melt-quenched amorphous Al23.4Ta7.6Ti5O64 / r2SCAN+rVV10 (remark: a learned potential made the glass) / ρ 4.735 g/cm³ / elastic modulus (E) 141 GPa / ⟨CN_cation⟩ 4.99 / average bond length d_avg 1.873 Å / formation energy per atom -3.18 eV per atom
(In2O3)0.423(Al2O3)0.203(ZrO2)0.211(WO3)0.163 glass / r2SCAN+rVV10 (remark: a learned potential made the glass) / ρ 5.823 g/cm³ / elastic modulus (E) 104 GPa / ⟨CN_cation⟩ 5.30 / average bond length d_avg 2.038 Å / formation energy per atom -2.43 eV per atom
melt-quenched amorphous Ge28.3Zn3.9Ba3.6O64.2 / r2SCAN+rVV10 (remark: a learned potential made the glass) / ρ 4.329 g/cm³ / elastic modulus (E) 54.6 GPa / ⟨CN_cation⟩ 4.61 / average bond length d_avg 1.982 Å / formation energy per atom -1.85 eV per atom
amorphous Si56Al25Zr19 oxide / r2SCAN+rVV10 (remark: a learned potential made the glass) / ρ 3.013 g/cm³ / elastic modulus (E) 87.2 GPa / ⟨CN_cation⟩ 4.43 / average bond length d_avg 1.790 Å / formation energy per atom -3.12 eV per atom